Calculated properties

4H-silicon carbide (space group P6<sub>3</sub>mc, hexagonal), point defect Mn<sub>Si</sub>, 4H polytype, charge +1, spin 1, on the hexagonal site of Si, about C3v symmetry, nucleus: Si with 4 C at 1.88 to 1.90 Å, 3.1 Å from the atom with the most spin, mean of 9 alike by PBEsol on HSE06 geometries (remark: may be spin-contaminated; the isotropic part lacks core polarization) -> isotropic ²⁹Si hyperfine coupling a -12.5 MHz, axial ²⁹Si hyperfine coupling b (A∥ = a + 2b) -1.35 MHz
amorphous In-Zn oxide (In:Zn = 1:3), Zn atom (bonded to 4 O; 2.53 Å from the defect) at interstitial H (charge -1; as a hydroxyl; nearest metals Zn at 2.4 Å, Zn at 2.5 Å, Zn at 2.6 Å, Zn at 2.6 Å and Zn at 2.7 Å) by r2SCAN (remark: not checked against measurements; a learned potential made the glass; it may ionize in a larger cell; metals trap two of the electrons, and in HSE06 such forms are almost never as stable as charge +1; without the cell's charged background, about 0.2 eV higher per unit of positive charge; with the core hole its sign may differ) -> initial-state Zn 1s binding-energy shift (relative to its element's mean in the defect-free film) 0.05 eV, initial-state Zn 1s binding-energy shift (relative to the same atom without the defect) -0.09 eV
Hf(OEt)4 adsorbed on TiN(111), with a full layer of O in the places of the next N, and H on one O in three, coverage 0.62 per nm², intact by rev-vdW-DF2 (remark: an idealized termination; at best metastable, as a reacted form is lower in r2SCAN+rVV10) -> shortest bond from adsorbate Hf to surface O 2.19 Å
breakdown of CCCHCHCC already adsorbed on molybdenum (110) into CCHCHCC* and adsorbed C by rev-vdW-DF2 (remark: this method missed its lab check) -> activation barrier from the adsorbed reactant 1.10 eV
RuAl (ruthenium aluminide) (space group Pm-3m, cubic), (320) face, unreconstructed, vicinal to (110), most stable step-edge termination (PBEsol, mid-range chemical potentials), lowest-coordinated atom 8-fold Al, excess of 0.5 Al atoms per period relative to bulk plus terraces by RPBE on rescaled PBEsol geometries (remark: not checked against measurements) -> surface energy (chemical potentials midway between the pure elements' limits) 1.9 J/m²
α-alumina (space group R-3c, rhombohedral), point defect Cr<sub>Al</sub> by r2SCAN -> Bader charge of the Cr atom (defect charge +3) 2.29 e, Bader charge of the Cr atom (defect charge +2) 2.21 e, Bader charge of the Cr atom (defect charge +1) 2.09 e, Bader charge of the Cr atom (defect charge 0) 1.85 e, Bader charge of the Cr atom (defect charge -1) 1.45 e, Bader charge of the Cr atom (defect charge -2) 0.91 e
bare Cu(111), reaction RuO4 → RuO3* + O* at a full inhibitor layer of hexafluoroacetylacetone (enol) (bound by Hhfac → C5HO2F6* + ½ H2; 2.7 per nm²), 1.48 nm² cell, gas at 10 Pa by transition-state theory on r²SCAN+rVV10 (remark: not checked against measurements; an unconfirmed saddle; the inhibitors move aside, over an unknown barrier; the product can fall back, so it assumes a further step that takes 1 s; with estimated vibrations) -> log10 of the net rate per site in s⁻¹, ignoring competing reactions (150 °C) -9.0, log10 of the net rate per site in s⁻¹, ignoring competing reactions (250 °C) -7.1, log10 of the net rate per site in s⁻¹, ignoring competing reactions (350 °C) -5.8
La-doped, O-deficient tetragonal ZrO<sub>2</sub> (P42/nmc) with La on 6.25% of cation sites and compensating vacancies on 1.56% of O sites, lattice-matched to the polar phase's (111) plane under -1% biaxial strain, own minimum-energy orientation, cation disorder from a single Zr<sub>30</sub>La<sub>2</sub>O<sub>63</sub> SQS by PBEsol (remark: not checked against measurements) -> calculated band gap (counting any defect levels) 3.9 eV